Calculated properties

[r²SCAN] C substituting for Si at the coincidence interface of tetragonal MoSi2(110) with Si-terminated 3C-SiC(111), one solute per 0.71 nm² of interface, lattice-matched at 4:9 surface cells with a 0.1° twist, mismatch strain of -2% and -2.3% taken up by SiC (remark: not checked against measurements; an idealized interface, with no sites tried inside the SiC; a lower, rearranged form isn't counted; may not be fully relaxed): surface segregation energy of a substitutional solute from bulk MoSi2 onto the MoSi2 fracture surface (< 0 when bound) = -1.55 eV